We ran rev-vdW-DF2 on monoclinic Pb3As2O8 in C2/m, monoclinic (remark: doubtful: it relaxed to a cell whose proportions differ from the given one's by over 8%) and found that its directionally averaged hole effective mass (harmonic mean) is 3.453 mₑ.

When rhombohedral BiInCl6 in R-3, rhombohedral is calculated with PBEsol, the average volume per atom is 26.3 A^3/atom.

When trigonal Sn5Pb4Si3 in P3m1, trigonal (at 0.5 GPa) is calculated with r2SCAN, the unit-cell edge length a is 4.491 Å, the unit-cell edge length c is 22.46 Å, the density ρ is 6.378 g/cm3, the avg. NN distance rNN is 2.708 Å, the shortest Pb–neighbor distance in the first coordination shell is 2.704 Å and the maximum first-shell bond length around lead is 2.990 Å.

We ran r2SCAN on rhombohedral Ag3SnF7 in R3m, rhombohedral and found that its density ρ is 6.248 g/cm3, its avg. NN distance rNN is 2.146 Å, its unit-cell edge length a is 7.291 Å, its unit-cell edge length c is 9.963 Å and its average distance from the Sn site to its 7 nearest neighbors is 2.045 Å.

We ran r2SCAN on rhombohedral Ag3NO3Se in R3c, rhombohedral and found that its bulk modulus B is 55 GPa.

We ran PET-OMat-S (machine-learned potential) on tetragonal Ba3Sc2Cr2As2O5 in I4/mmm, tetragonal ((100)-plane biaxial strain: -2%) and found that its average volume per atom is 17.7 A^3/atom.

We ran PBEsol+DMFT on tetragonal BaVNiP2 in I-4m2, tetragonal ((001)-plane biaxial strain: +2%) and found that its long-time d-shell moment in the paramagnet (maximum over sites) is 0.787 μB, its largest instantaneous d-electron local moment is 2.010 μB and its effective mass enhancement is 1.706.

When monoclinic ZrTi2Se6 in C2/m, monoclinic ((001)-plane biaxial strain: +2%) is calculated with MS0, the computed VBM–CBM gap is 0.00 eV.

When tetragonal Sc2Pt8P in P4/mmm, tetragonal (at 3 GPa) is calculated with r2SCAN, the computed VBM–CBM gap is 0.00 eV.

When rhombohedral HgSc4As4Se in R3m, rhombohedral is calculated with PBEsol, the formation energy per atom is -0.71 eV atom⁻¹.

We ran r2SCAN-L on Co3PtNi2 in I41/amd (remark: doubtful: it includes the strain energy of another functional's geometry) and found that its formation energy per atom is -0.02 eV atom⁻¹.

We ran PBEsol on stannite Cu2CdGeSe4 in I-42m and found that its average volume per atom is 22.7 A^3/atom.

When rhombohedral PdInSn in R3m, rhombohedral is calculated with r2SCAN, the density ρ is 8.669 g/cm3, the avg. NN distance rNN is 2.764 Å, the unit-cell edge length a is 3.396 Å, the unit-cell edge length c is 19.56 Å and the average distance from the Pd site to its 12 nearest neighbors is 3.084 Å.

We ran MS-B86bl on cubic CaSe in Pm-3m, cubic and found that its directionally averaged hole effective mass (harmonic mean) is 0.346 mₑ.

When orthorhombic Lu5BiTe4 in Immm, orthorhombic is calculated with PBEsol, the average volume per atom is 26.8 A^3/atom.

When monoclinic SbNSe in P21/c, monoclinic ((001)-plane biaxial strain: +2%) is calculated with r2SCAN+D3(BJ) (remark: doubtful), the electron band mass is 0.69 mₑ.

We ran optB88-vdW+U on tetragonal Sn2HgSeTe2 in I4/mmm, tetragonal (at the lattice parameters of Pb2HgSeTe2) and found that its average DOS within approximately ±0.2 eV of the Fermi level is 0.243 states/eV per atom.

When monoclinic HfSnS3Se in Cm, monoclinic is calculated with HSE06+D3(BJ), the computed VBM–CBM gap is 0.59 eV.

We ran PET-OMAD-S+D3(BJ) (machine-learned potential) on rhombohedral In7P2As4Sb in R3m, rhombohedral and found that its VRH shear modulus G is 23.69 GPa, its polycrystalline Young's modulus (Hill) is 62.59 GPa, its single-crystal elastic constant C11 is 94.63 GPa, its single-crystal elastic constant C12 is 42.47 GPa, its single-crystal elastic constant C13 is 36.16 GPa and its single-crystal elastic constant C33 is 106.2 GPa.

We ran HSE06+D3 on monoclinic Si2HCl5 in P21/c, monoclinic (uniaxial strain ∥ [001]: +3.6%) and found that its maximum first-shell bond length around chlorine is 2.038 Å.

When tetragonal PuOs2Si2 in I4/mmm, tetragonal is calculated with HSE06, the computed VBM–CBM gap is 0.00 eV.

We ran TASK on tetragonal LuScH4F2 in I4/mmm, tetragonal (at the lattice parameters of LuAlH4F2) and found that its computed smallest valence-to-conduction band gap at the same k-point is 3.603 eV.

When MnFeSn in Pnma (-3.6% biaxial strain in the (001) plane, other dimensions held) is calculated with PBEsol+DMFT, the long-time d-shell moment in the paramagnet (maximum over sites) is 2.568 μB and the largest instantaneous d-electron local moment is 2.981 μB.

When purple plague (AuAl2) ((111)-plane biaxial strain: -1%) is calculated with EAM (force field), the energy relative to the unstrained structure is -3.689 meV atom⁻¹ and the mean in-plane stress σ∥ (positive = tensile) is 2.137 GPa.